(100) face of bare copper, ordered monolayer of the carboxylic acid C19H38O2 (R-COOH → RCOO* + ½ H2, R = octadecyl), 5.26 molecules per nm², 2 per cell
functional: optB88-vdW on rev-vdW-DF2 geometries
remark: not checked against measurements
average reaction energy per adsorbate (uncoated surface and gas as reference, negative = favourable): -3.19 eV